DFT results

Task: estimate the r2SCAN meta-GGA result for beta-vanadyl phosphate (at 300 K).
Answer: median speed (heat carriers along the best direction) 2.8 km/s and median lifetime (heat carriers along the best direction) 5.2 ps

Task: estimate the r2SCAN meta-GGA result for BaCu(SeO3)2 (space group C2/c) (at 300 K).
Answer: median speed (heat carriers along the best direction) 1.6 km/s and median lifetime (heat carriers along the best direction) 1.4 ps

Task: estimate the r2SCAN+rVV10 result for Ca2Ga2O2Se3 (space group P-3m1) (at 600 K).
Answer: median speed (heat carriers along the worst direction) 1.2 km/s and median lifetime (heat carriers along the worst direction) 41 ps

Q: What does r2SCAN meta-GGA give for La2OSeF2 (space group P63/m) (at 300 K)?
A: The median speed (heat carriers along the best direction) is 1.7 km/s and the median lifetime (heat carriers along the best direction) is 8.6 ps.

Q: What does r2SCAN+rVV10 give for MnPS3 (manganese phosphorus trisulfide) (space group R-3) (at 600 K)?
A: The median speed (heat carriers along the worst direction) is 1.9 km/s and the median lifetime (heat carriers along the worst direction) is 21 ps.

Task: estimate the r2SCAN+rVV10 result for BaSnTe2 (space group P21/c) (at 300 K).
Answer: median speed (heat carriers along the best direction) 1.1 km/s and median lifetime (heat carriers along the best direction) 5.4 ps

Task: estimate the r2SCAN+rVV10 result for InP2S6 (space group R3) (at 300 K).
Answer: median speed (heat carriers along the worst direction) 1.6 km/s and median lifetime (heat carriers along the worst direction) 24 ps

Task: estimate the r2SCAN meta-GGA result for Cu2ZrTeSeS (space group C2/m) (at 300 K).
Answer: median speed (heat carriers along the best direction) 1.6 km/s and median lifetime (heat carriers along the best direction) 13 ps

Task: estimate the r2SCAN meta-GGA result for PbFCl-type praseodymium oxychloride (at 300 K).
Answer: median speed (heat carriers along the best direction) 2.1 km/s and median lifetime (heat carriers along the best direction) 4.9 ps

Task: estimate the r2SCAN meta-GGA result for MgTa2S4 (space group Imm2) (at 600 K).
Answer: median speed (heat carriers along the best direction) 2.6 km/s and median lifetime (heat carriers along the best direction) 9.2 ps

Task: estimate the r2SCAN+U result for CaMnRuO6 (space group P312) (at 300 K).
Answer: median speed (heat carriers along the worst direction) 2.1 km/s and median lifetime (heat carriers along the worst direction) 7.9 ps

Q: What does r2SCAN meta-GGA give for LaAuOSe (space group Cmme) (at 300 K)?
A: The median speed (heat carriers along the best direction) is 1.5 km/s and the median lifetime (heat carriers along the best direction) is 5.4 ps.